Measurements on Ag2SO4 (Fddd) find a = 5.82 Å (oF56, on the paper's own axes) and a density of 5450 kg/m³ (302 K). When orthorhombic Ag2SO4 is calculated with r2SCAN meta-GGA, the lattice constant a is 5.560 Å, the lattice constant b is 10.97 Å, the lattice constant c is 12.52 Å, the density is 5.424 g/cm³, the mean distance to the nearest neighbour is 1.733 Å and the mean distance from S to its 4 nearest neighbours is 1.484 Å.